BaPb3 (No. 166)
functional: DFT (r2SCAN)
energy of formation: -0.5 eV per atom
experimental value: formation enthalpy = -42 kcal/mol (298 K)